Q: What does DD-r2SCAN + one-dimensional multiphonon theory with HSE06 coupling give for the hydrogen–tin complex (H$_{i}$–Sn$_{Ga}$) in wurtzite gallium(III) nitride (N↑ − N↓ equivalent to 0 μB at q = +2 and 1 μB at q = +1, higher-lying local minimum at q = +2) (remark: one charge is never the lowest (negative U); the pair isn't bound at some charges; one vibration describes it poorly; such values missed their lab check badly, and real capture can be far faster)?
A: The hole-capture cross section of the +1 charge state at room temperature, direct multiphonon process is 9.1e-24 cm².

Q: What does HISS + one-dimensional multiphonon theory with HSE06 coupling give for the titanium vacancy (VTi) in rutile titania [P4$_{2}$/mnm] (N↑ − N↓ equivalent to 1 μB at q = -1 and 0 μB at q = -2, higher-lying local minimum at q = -2) (remark: one charge is never the lowest (negative U); depends on the cell's size; other routes probably dominate; such values missed their lab check badly, and real capture can be far faster)?
A: The electron capture cross-section σ$_{n}$ at room temperature via direct multiphonon emission, defect charge q = -1 before capture is 7.2e-17 cm².

Task: estimate the DD-r2SCAN + one-dimensional multiphonon theory with HSE06 coupling result for substitutional sulfur on the oxygen site (SO) in beta-gallia (3-fold Ga-coordinated O site, mean distance 1.91 Å, total magnetic moment 1 μB for q = +3 and 0 μB for q = +2) (remark: one charge is never the lowest (negative U); the host also self-traps holes; the repulsion is overstated; such values missed their lab check badly, and real capture can be far faster).
Answer: hole-capture cross section of the +2 charge state at room temperature, direct multiphonon process 4.9e-24 cm²

Q: What does r2SCAN + one-dimensional multiphonon theory with HSE06 coupling give for the vacancy–arsenic complex (VSi–AsSi) in 4H-silicon carbide (kk configuration on Si sites, total magnetic moment 2 μ_B for q = -1 and 1 μ_B for q = -2) (remark: the spin is unsure; from an extrapolated curve; such values missed their lab check badly, and real capture can be far faster)?
A: The electron capture cross-section σ$_{n}$ at room temperature via direct multiphonon emission, defect charge q = -1 before capture is 3.1e-20 cm².

Q: What does r2SCAN + one-dimensional multiphonon theory with HSE06 coupling give for substitutional germanium on the cadmium site (GeCd) in sphalerite-type cadmium telluride (total magnetic moment 1 μB for q = +1 and 0 μB for q = 0) (remark: other routes probably dominate; depends on where the coupling is taken; such values missed their lab check badly, and real capture can be far faster)?
A: The hole-capture cross section of the 0 charge state at room temperature, direct multiphonon process is 1.4e-18 cm².

Task: estimate the r2SCAN + one-dimensional multiphonon theory with HSE06 coupling result for the vacancy–fluorine complex (VIn–FO) in c-indium sesquioxide (6-fold O-coordinated In site, mean distance 2.19 Å, total magnetic moment 1 μB for q = +1 and 0 μB for q = 0) (remark: one charge is never the lowest (negative U); a lower electronic state was found; other routes probably dominate; such values missed their lab check badly, and real capture can be far faster).
Answer: electron capture cross-section σ$_{n}$ at room temperature via direct multiphonon emission, defect charge q = +1 before capture 2.5e-18 cm²

Q: What does DD-r2SCAN + one-dimensional multiphonon theory with HSE06 coupling give for the sulfur–platinum complex (SSi–PtSi) in c-silicon (N↑ − N↓ equivalent to 1 μB at q = -1 and 0 μB at q = -2, higher-lying local minimum at q = -1) (remark: it has rearranged away from the named sites; one charge is never the lowest (negative U); other routes probably dominate; such values missed their lab check badly, and real capture can be far faster)?
A: The electron capture cross-section σ$_{n}$ at room temperature via direct multiphonon emission, defect charge q = -1 before capture is 9.5e-24 cm².

Task: estimate the HISS + one-dimensional multiphonon theory with HSE06 coupling result for the vacancy–sulfur complex (VAs–SAs) in zinc-blende gallium(III) arsenide (total magnetic moment 1 μB for q = +1 and 0 μB for q = 0) (remark: one charge is never the lowest (negative U); one vibration describes it poorly; from an extrapolated curve; such values missed their lab check badly, and real capture can be far faster).
Answer: hole-capture cross section of the 0 charge state at room temperature, direct multiphonon process 7.6e-15 cm²

Q: What does HSE06 + one-dimensional multiphonon theory give for the vacancy–barium complex (VO–BaHf) in monoclinic hafnium dioxide (3-fold Hf-coordinated O site, mean distance 2.08 Å, total magnetic moment 0 μB for q = -2 and 1 μB for q = -3) (remark: such values missed their lab check badly, and real capture can be far faster)?
A: The electron capture cross-section σ$_{n}$ at room temperature via direct multiphonon emission, defect charge q = -2 before capture is 1.8e-20 cm², the electron capture cross-section σ$_{n}$ at 150 K via direct multiphonon emission, defect charge q = -2 before capture is 8.5e-23 cm², the electron capture cross-section σ$_{n}$ at 450 K via direct multiphonon emission, defect charge q = -2 before capture is 2.3e-19 cm², the electron capture coefficient C$_{n}$ at room temperature by direct multiphonon capture, initial charge state -2 is 1.7e-13 cm³/s and the activation energy of the electron capture cross-section near 300 K, charge state -2 is 0.18 eV.

Q: What does HSE06 + one-dimensional multiphonon theory give for an interstitial hydrogen atom (H$_{i}$) in θ-aluminium oxide [C2/m] (total magnetic moment 1 μB for q = 0 and 0 μB for q = -1) (remark: one charge is never the lowest (negative U); from an extrapolated curve; such values missed their lab check badly, and real capture can be far faster)?
A: The electron capture cross-section σ$_{n}$ at room temperature via direct multiphonon emission, defect charge q = 0 before capture is 2.8e-14 cm², the electron capture cross-section σ$_{n}$ at 150 K via direct multiphonon emission, defect charge q = 0 before capture is 3.9e-14 cm², the electron capture cross-section σ$_{n}$ at 450 K via direct multiphonon emission, defect charge q = 0 before capture is 2.3e-14 cm², the electron capture coefficient C$_{n}$ at room temperature by direct multiphonon capture, initial charge state 0 is 5.2e-07 cm³/s and the activation energy of the electron capture cross-section near 300 K, charge state 0 is -0.01 eV.

Q: What does HSE06 + one-dimensional multiphonon theory give for Li on Be's site in wurtzite BeO [P63mc] (net spin 1 μB at charge 0 and 0 μB at charge -1) (remark: from an extrapolated curve; near or past the s-wave limit, so it only shows fast capture; such values missed their lab check badly, and real capture can be far faster)?
A: The hole-capture cross section of the -1 charge state at room temperature, direct multiphonon process is 2.4e-12 cm², the hole-capture cross section of the -1 charge state at 150 K, direct multiphonon process is 4.9e-12 cm², the hole-capture cross section of the -1 charge state at 450 K, direct multiphonon process is 1.6e-12 cm², the hole capture coefficient C$_{p}$ at room temperature by direct multiphonon capture, initial charge state -1 is 2.3e-05 cm³/s and the local Arrhenius activation energy of the cross-section for capturing a hole at charge -1, near 300 K is -0.03 eV.

Task: estimate the DD-r2SCAN + one-dimensional multiphonon theory with HSE06 coupling result for Re on Sn's site in tetragonal rutile SnO2 (net spin 1 μB at charge +2 and 2 μB at charge +1) (remark: depends on where the coupling is taken; such values missed their lab check badly, and real capture can be far faster).
Answer: hole-capture cross section of the +1 charge state at room temperature, direct multiphonon process 3.9e-22 cm²

Q: What does HISS + one-dimensional multiphonon theory with HSE06 coupling give for C on Ge's site next to S on Ge's site in diamond-cubic Ge [Fd-3m] (net spin 1 μB at charge +1 and 0 μB at charge 0) (remark: from an extrapolated curve; such values missed their lab check badly, and real capture can be far faster)?
A: The hole-capture cross section of the 0 charge state at room temperature, direct multiphonon process is 4e-17 cm².

Task: estimate the DD-r2SCAN + one-dimensional multiphonon theory with HSE06 coupling result for substitutional arsenic on the oxygen site (AsO) in monoclinic zirconium oxide (on O bonded to 3 Zr at 2.09 Å on average, magnetization 0 μB per cell at charge +5 and 1 μB per cell at charge +4, not the lowest-energy form at charge +4) (remark: it has rearranged away from the named sites; one charge is never the lowest (negative U); from an extrapolated curve; other routes probably dominate; depends on where the coupling is taken; such values missed their lab check badly, and real capture can be far faster).
Answer: electron capture cross-section σ$_{n}$ at room temperature via direct multiphonon emission, defect charge q = +5 before capture 1.6e-20 cm²

Task: estimate the HSE06 + one-dimensional multiphonon theory result for P on Si's site next to interstitial O in alpha-quartz SiO2 [P3221] (net spin 0 μB at charge +1 and 1 μB at charge 0, in a metastable form at charge 0) (remark: a lower electronic state was found; one vibration describes it poorly; from an extrapolated curve; such values missed their lab check badly, and real capture can be far faster).
Answer: electron capture cross-section σ$_{n}$ at room temperature via direct multiphonon emission, defect charge q = +1 before capture 1.9e-14 cm², electron capture cross-section σ$_{n}$ at 150 K via direct multiphonon emission, defect charge q = +1 before capture 4.2e-14 cm², electron capture cross-section σ$_{n}$ at 450 K via direct multiphonon emission, defect charge q = +1 before capture 1.1e-14 cm², electron capture coefficient C$_{n}$ at room temperature by direct multiphonon capture, initial charge state +1 3.2e-07 cm³/s and activation energy of the electron capture cross-section near 300 K, charge state +1 -0.03 eV

Task: estimate the HISS + one-dimensional multiphonon theory with HSE06 coupling result for substitutional zinc on the hafnium site (ZnHf) in ordered Hf$_{0.5}$Zr$_{0.5}$O$_{2}$ [Pc] (total magnetic moment 1 μB for q = -1 and 0 μB for q = -2) (remark: one charge is never the lowest (negative U); the host also self-traps holes; from an extrapolated curve; near or past the s-wave limit, so it only shows fast capture; such values missed their lab check badly, and real capture can be far faster).
Answer: hole-capture cross section of the -2 charge state at room temperature, direct multiphonon process 9.1e-13 cm²

Task: estimate the r2SCAN + one-dimensional multiphonon theory with HSE06 coupling result for P on Si's site next to P on Si's site in β-Si3N4 [P63/m] (net spin 1 μB at charge +1 and 0 μB at charge 0, in a metastable form at charge 0) (remark: one charge is never the lowest (negative U); other routes probably dominate; depends on where the coupling is taken; such values missed their lab check badly, and real capture can be far faster).
Answer: electron capture cross-section σ$_{n}$ at room temperature via direct multiphonon emission, defect charge q = +1 before capture 2.6e-15 cm²

Q: What does HISS + one-dimensional multiphonon theory with HSE06 coupling give for substitutional carbon on the oxygen site (CO) in hexagonal lanthanum(III) oxide [P-3m1] (N↑ − N↓ equivalent to 1 μB at q = +3 and 2 μB at q = +2, higher-lying local minimum at q = +3) (remark: one charge is never the lowest (negative U); the host also self-traps holes; such values missed their lab check badly, and real capture can be far faster)?
A: The hole-capture cross section of the +2 charge state at room temperature, direct multiphonon process is 1e-21 cm².

Task: estimate the HISS + one-dimensional multiphonon theory with HSE06 coupling result for N on O's site in rutile GeO2 [P42/mnm] (net spin 1 μB at charge +4 and 0 μB at charge +3, in a metastable form at charge +3) (remark: it has rearranged away from the named sites; the same atoms are lower as another defect; one charge is never the lowest (negative U); other routes probably dominate; depends on where the coupling is taken; such values missed their lab check badly, and real capture can be far faster).
Answer: electron capture cross-section σ$_{n}$ at room temperature via direct multiphonon emission, defect charge q = +4 before capture 1.4e-18 cm²

Task: estimate the HISS + one-dimensional multiphonon theory with HSE06 coupling result for substitutional antimony on the yttrium site (SbY) in cubic yttrium(III) oxide (6-fold O-coordinated Y site, mean distance 2.28 Å, total magnetic moment 1 μB for q = +1 and 0 μB for q = 0) (remark: one charge is never the lowest (negative U); the host also self-traps holes; depends on where the coupling is taken; such values missed their lab check badly, and real capture can be far faster).
Answer: hole-capture cross section of the 0 charge state at room temperature, direct multiphonon process 4.8e-21 cm²